[MGGAC] Na2ZnBr4 [Cmmm], -1% biaxial strain in the (001) plane: electron effective mass = 0.49 m_e